| compound | space group | method | m_e* [m_e] |
|---|---|---|---|
| Ga2TeS2 | I41md | r2SCAN+rVV10 | 0.43 |